Computed values

[HSE06] Mg₂Be₂SeTe₃ [R3m]: electron effective mass = 0.36 m_e